Crystal  Symmetry  Functional  Remark  Result
orthorhombic Hg<sub>2</sub>I<sub>3</sub>La  Cmcm, No. 63  r2SCAN+rVV10  -  hole effective mass in the heaviest direction 3.82 m_0; splitting between the top two valence bands at the VBM 2.10 eV; minimum energy separation to the next conduction band for states near the CBM 0.04 eV; minimum splitting between the top two valence bands near the VBM 2.01 eV; energy separation between the CBM and the opposite-spin conduction band edge 0.00 eV; energy separation between the VBM and the opposite-spin valence band edge 0.00 eV
tetragonal MgMnSSe  P4/nmm, No. 129  r²SCAN  -  hole effective mass in the heaviest direction 31.34 m_0; splitting between the top two valence bands at the VBM 0.45 eV; minimum energy separation to the next conduction band for states near the CBM 0.17 eV; minimum splitting between the top two valence bands near the VBM 0.21 eV
hexagonal Al<sub>3</sub>BC<sub>3</sub>  P6<sub>3</sub>/mmc, No. 194  r2SCAN+rVV10  -  hole effective mass in the heaviest direction 1.72 m_0; splitting between the top two valence bands at the VBM 0.00 eV; minimum energy separation to the next conduction band for states near the CBM 0.23 eV; minimum splitting between the top two valence bands near the VBM 0.00 eV; limited density-of-states mass m<sub>de</sub> for electrons 1.41 m_0
monoclinic AlSiTc  C2/m, No. 12  r2SCAN+rVV10  -  hole effective mass in the heaviest direction 29.03 m_0; splitting between the top two valence bands at the VBM 0.76 eV; minimum energy separation to the next conduction band for states near the CBM 0.97 eV; minimum splitting between the top two valence bands near the VBM 0.60 eV; larger of the average electron and hole effective masses 0.59 m_0; electron–hole directional contrast 34.2
tetragonal Ga<sub>2</sub>MgTe<sub>4</sub>  I-4, No. 82  r2SCAN+rVV10  -  hole effective mass in the heaviest direction 0.83 m_0; DOS effective mass m<sub>d</sub>* for holes 2.60 m_0; splitting between the top two valence bands at the VBM 0.00 eV; minimum splitting between the top two valence bands near the VBM 0.00 eV
hexagonal barium sulfide (BaS)  P6<sub>3</sub>/mmc, No. 194  r²SCAN  -  hole effective mass in the heaviest direction 1.77 m_0; splitting between the top two valence bands at the VBM 0.78 eV; minimum energy separation to the next conduction band for states near the CBM 1.89 eV; minimum splitting between the top two valence bands near the VBM 0.69 eV
monoclinic ClCuSe<sub>2</sub>  P2<sub>1</sub>/c, No. 14  r2SCAN+rVV10  -  hole effective mass in the heaviest direction 14.88 m_0; splitting between the top two valence bands at the VBM 0.07 eV; minimum energy separation to the next conduction band for states near the CBM 0.23 eV; minimum splitting between the top two valence bands near the VBM 0.00 eV
ThTeO5  Immm  r²SCAN  -  hole effective mass in the heaviest direction 16.39 m_0; splitting between the top two valence bands at the VBM 1.05 eV; minimum energy separation to the next conduction band for states near the CBM 2.92 eV; minimum splitting between the top two valence bands near the VBM 0.42 eV; energy separation between the CBM and the opposite-spin conduction band edge 0.00 eV; energy separation between the VBM and the opposite-spin valence band edge 0.00 eV
tetragonal BeLi<sub>2</sub>SiTe<sub>4</sub>  I-4, No. 82  r²SCAN  -  hole effective mass in the heaviest direction 0.65 m_0; splitting between the top two valence bands at the VBM 0.26 eV; minimum energy separation to the next conduction band for states near the CBM 0.97 eV; minimum splitting between the top two valence bands near the VBM 0.19 eV
trigonal IInTe  P3m1, No. 156  r2SCAN+rVV10  -  hole effective mass in the heaviest direction 2.19 m_0; splitting between the top two valence bands at the VBM 0.00 eV; minimum energy separation to the next conduction band for states near the CBM 2.95 eV; minimum splitting between the top two valence bands near the VBM 0.00 eV
Tl2BaMo2O8  R-3m  r²SCAN  -  hole effective mass in the heaviest direction 1.91 m_0; splitting between the top two valence bands at the VBM 0.83 eV; minimum energy separation to the next conduction band for states near the CBM 0.00 eV; minimum splitting between the top two valence bands near the VBM 0.62 eV
orthorhombic AuLi<sub>3</sub>S<sub>2</sub>  Ibam, No. 72  r2SCAN+rVV10  -  hole effective mass in the heaviest direction 1.28 m_0; splitting between the top two valence bands at the VBM 0.43 eV; minimum energy separation to the next conduction band for states near the CBM 0.62 eV; minimum splitting between the top two valence bands near the VBM 0.34 eV
MnAl2Te4  I-4  r2SCAN+rVV10  -  hole effective mass in the heaviest direction 1.70 m_0; splitting between the top two valence bands at the VBM 0.27 eV; minimum energy separation to the next conduction band for states near the CBM 0.01 eV; minimum splitting between the top two valence bands near the VBM 0.04 eV
hexagonal LiORb  P6<sub>3</sub>/mmc, No. 194  r²SCAN  -  hole effective mass in the heaviest direction 7.69 m_0; splitting between the top two valence bands at the VBM 0.00 eV; minimum energy separation to the next conduction band for states near the CBM 1.39 eV; minimum splitting between the top two valence bands near the VBM 0.00 eV
cubic double perovskite BiBr<sub>6</sub>Cs<sub>2</sub>In  -  r2SCAN+rVV10  -  hole effective mass in the heaviest direction 0.06 m_0; splitting between the top two valence bands at the VBM 3.00 eV; minimum energy separation to the next conduction band for states near the CBM 0.00 eV; minimum splitting between the top two valence bands near the VBM 2.95 eV; larger of the average electron and hole effective masses 0.29 m_0
BaCu2O2  Fmmm  r²SCAN  -  hole effective mass in the heaviest direction 3.72 m_0; DOS effective mass m<sub>d</sub>* for holes 0.96 m_0; splitting between the top two valence bands at the VBM 1.08 eV; minimum splitting between the top two valence bands near the VBM 1.00 eV
tetragonal chromium sulfide bromide (CrSBr)  I4<sub>1</sub>md, No. 109  r2SCAN+rVV10  -  hole effective mass in the heaviest direction 6.59 m_0; splitting between the top two valence bands at the VBM 0.14 eV; minimum energy separation to the next conduction band for states near the CBM 0.00 eV; minimum splitting between the top two valence bands near the VBM 0.00 eV
orthorhombic BaPbSr  Pnma, No. 62  r2SCAN+rVV10  -  hole effective mass in the heaviest direction 1.66 m_0; splitting between the top two valence bands at the VBM 0.19 eV; minimum energy separation to the next conduction band for states near the CBM 0.39 eV; minimum splitting between the top two valence bands near the VBM 0.12 eV; larger of the average electron and hole effective masses 0.26 m_0; electron–hole directional contrast 1.5
SnI2  Pnma  r2SCAN+rVV10  -  hole effective mass in the heaviest direction 1.812 m_0; splitting between the top two valence bands at the VBM 0.24 eV; limited density-of-states mass m<sub>de</sub> for electrons 1.26 m_0
half-Heusler LuPtSb  F-43m, No. 216  r2SCAN+rVV10  -  hole effective mass in the heaviest direction 0.21 m_0; splitting between the top two valence bands at the VBM 0.00 eV; minimum energy separation to the next conduction band for states near the CBM 1.38 eV; minimum splitting between the top two valence bands near the VBM 0.00 eV; larger of the average electron and hole effective masses 0.21 m_0
rhombohedral ordered Mg<sub>0.5</sub>Cd<sub>0.5</sub>O  R-3m, No. 166  r²SCAN  -  hole effective mass in the heaviest direction 2.10 m_0; splitting between the top two valence bands at the VBM 1.23 eV; minimum energy separation to the next conduction band for states near the CBM 4.69 eV; minimum splitting between the top two valence bands near the VBM 0.00 eV
rhombohedral NaPSn  R3m, No. 160  r²SCAN  -  hole effective mass in the heaviest direction 2.74 m_0; splitting between the top two valence bands at the VBM 1.38 eV; valence-band complexity factor 19.2
Tl4BaS3  I4/mcm  r²SCAN  -  hole effective mass in the heaviest direction 0.46 m_0; splitting between the top two valence bands at the VBM 0.86 eV; minimum energy separation to the next conduction band for states near the CBM 0.56 eV; minimum splitting between the top two valence bands near the VBM 0.64 eV
orthorhombic indium oxychloride (InOCl)  Pmmn, No. 59  r2SCAN+rVV10  -  hole effective mass in the heaviest direction 15.39 m_0; splitting between the top two valence bands at the VBM 0.00 eV; minimum energy separation to the next conduction band for states near the CBM 2.57 eV; minimum splitting between the top two valence bands near the VBM 0.00 eV; mean conduction-band effective mass parallel to the layers 0.32 m_0
ZrSnO3  R-3  r²SCAN  -  hole effective mass in the heaviest direction 0.89 m_0; DOS effective mass m<sub>d</sub>* for holes 0.62 m_0; splitting between the top two valence bands at the VBM 2.23 eV; minimum splitting between the top two valence bands near the VBM 1.92 eV; avg. intralayer hole eff. mass 0.54 m_0
tetragonal Br<sub>2</sub>Hg<sub>3</sub>Se<sub>2</sub>  P-4m2, No. 115  r2SCAN+rVV10  -  hole effective mass in the heaviest direction 1.68 m_0; splitting between the top two valence bands at the VBM 0.00 eV; minimum energy separation to the next conduction band for states near the CBM 2.23 eV; minimum splitting between the top two valence bands near the VBM 0.00 eV; mean conduction-band effective mass parallel to the layers 0.07 m_0
K2AuBi  Cmcm  r2SCAN+rVV10  -  hole effective mass in the heaviest direction 2.13 m_0; splitting between the top two valence bands at the VBM 0.68 eV; minimum energy separation to the next conduction band for states near the CBM 0.17 eV; minimum splitting between the top two valence bands near the VBM 0.45 eV; larger of the average electron and hole effective masses 1.47 m_0; electron–hole directional contrast 4.0
orthorhombic Ga<sub>2</sub>GeTe  Pmc2<sub>1</sub>, No. 26  r2SCAN+rVV10  -  hole effective mass in the heaviest direction 0.83 m_0; splitting between the top two valence bands at the VBM 0.03 eV; minimum energy separation to the next conduction band for states near the CBM 0.07 eV; minimum splitting between the top two valence bands near the VBM 0.01 eV; larger of the average electron and hole effective masses 0.71 m_0
tetragonal BiOBr  P4/nmm  r2SCAN+rVV10  -  hole effective mass in the heaviest direction 4.26 m_0; splitting between the top two valence bands at the VBM 0.43 eV; minimum energy separation to the next conduction band for states near the CBM 0.44 eV; minimum splitting between the top two valence bands near the VBM 0.08 eV; mean conduction-band effective mass parallel to the layers 0.27 m_0
orthorhombic Na<sub>2</sub>O<sub>4</sub>Pd<sub>3</sub>  Immm, No. 71  r²SCAN  -  hole effective mass in the heaviest direction 22.58 m_0; splitting between the top two valence bands at the VBM 1.03 eV; minimum energy separation to the next conduction band for states near the CBM 0.72 eV; minimum splitting between the top two valence bands near the VBM 0.73 eV; larger of the average electron and hole effective masses 2.14 m_0
Hg2SnSe4  I-4  r2SCAN+rVV10  -  hole effective mass in the heaviest direction 0.65 m_0; splitting between the top two valence bands at the VBM 0.00 eV; minimum energy separation to the next conduction band for states near the CBM 1.83 eV; minimum splitting between the top two valence bands near the VBM 0.00 eV; energy separation between the CBM and the opposite-spin conduction band edge 0.00 eV; energy separation between the VBM and the opposite-spin valence band edge 0.00 eV
Lu2O2IBr  Pmm2  r²SCAN  or more  hole effective mass in the heaviest direction 50 m_0